First-principles data

Bi2Cu2ZrO4Se2 [No. 139] by DFT (r2SCAN) → elastic tensor component C11 209 GPa, elastic tensor component C12 108 GPa, elastic tensor component C13 66.5 GPa, elastic tensor component C33 154 GPa, elastic tensor component C44 38.3 GPa, elastic tensor component C66 87.0 GPa
Na3LiPu3S8 [R-3m] by DFT (r2SCAN) → effective mass of holes in the a–b plane 2.0 mₑ, mh* (∥ c) 19 mₑ
C21H13ClO [No. 2] by r2SCAN+rVV10 → electron DOS effective mass 2.7 mₑ, electron effective density of states (Nc) at 300 K 1.1e+20 per cm³, ΔE to next CB 0.46 eV, effective mass of a hole (m*h) 6.6 mₑ, density of states effective mass of holes 5.7 mₑ, NV (300 K) 3.4e+20 per cm³
BaPdZn2Ga [No. 44] by DFT (r2SCAN) → n(Ga 4s) per atom summed over filled states 1.6, band center ε_4s − EF of occupied Ga states -6.13 eV, n(Ga 4p) per atom summed over filled states 2.9, band center ε_4p − EF of occupied Ga states -2.15 eV
Y2ScRu [No. 44] by DFT (r2SCAN) → real part of the dielectric constant at a wavelength of 633 nm 1.2, imaginary permittivity ε″ at 633 nm 16
La3P2Se [No. 71] by r2SCAN+rVV10 → n(La 5d) per atom summed over filled states 2.0, n(La 4f) per atom summed over filled states 0.2, band center ε_4f − EF of occupied La states -2.32 eV, n(P 3p) per atom summed over filled states 3.8, band center ε_3p − EF of occupied P states -2.47 eV, n(Se 4p) per atom summed over filled states 4.5
MgSnF6 [Fm-3m] by r2SCAN shifted to the HSE06 gap → photon energy hν at the 10 per micron onset of direct absorption 8.51 eV, direct optical absorption coefficient α at λ = 589 nm 0.00 per μm, ideal solar conversion efficiency of a 0.5 micron thick PV cell without phonon-assisted absorption 0.0 %
AlTiNbO6 [No. 102] by DFT (r2SCAN) → bandgap pressure coefficient αP 1.3 meV/GPa, calculated derivative of the band gap with respect to ln V -0.29 eV, calculated direct band gap deformation potential ∂Eg,dir/∂ln V -0.29 eV, bulk modulus of elasticity 230 GPa
Rb2ZnPu3O12 [No. 166] by r2SCAN shifted to the HSE06 gap → long-wavelength index of refraction 2.15, high-frequency dielectric constant 4.63, 589 nm refractive index 2.31, Δn(λ → ∞) 0.089, Δn at 589 nm 0.225, photon energy hν at the 1 per micron onset of direct absorption 2.69 eV
LiYBe2H8 [No. 164] by DFT (r2SCAN) → ⟨V_Bader⟩(Li) 3.6 Å^3, ⟨V_Bader⟩(Y) 14.0 Å^3, ⟨V_Bader⟩(Be) 2.1 Å^3, ⟨V_Bader⟩(H) 11.3 Å^3
Ga4BiAs3 [No. 38] by r2SCAN+rVV10 → average Bader charge of Ga 0.64 e, average Bader charge of Bi -0.36 e, average Bader charge of As -0.73 e
Al5Se8 [No. 216] by DFT (r2SCAN) → DOS at the Fermi level 0.61 per eV per atom
CuFe2(AsO4)2(OH)2 [No. 2] by r2SCAN+U → B/G 1.58, longitudinal sound velocity 5.48 km s⁻¹, transverse speed of sound 3.21 km s⁻¹, Debye velocity 3.56 km s⁻¹, Debye characteristic temperature 477 K, minimum lattice thermal conductivity 1.3 W/m·K
KNaCoO3 [No. 15] by r2SCAN+U → shortest Co–O distance 1.73 Å, shortest Na–O distance 2.28 Å, shortest K–O distance 2.68 Å
Ti2BiS [R3m] by DFT (r2SCAN) → calculated Eg (with SOC) 0.00 eV
CaMgCu [No. 63] by DFT (r2SCAN) → absorption cross section per particle volume (C_abs/V) for a small sphere immersed in water, 400 to 700 nm 30 μm²/μm³, absorption cross section per particle volume (C_abs/V) for a small sphere immersed in water, 700 to 1350 nm 3.7 μm²/μm³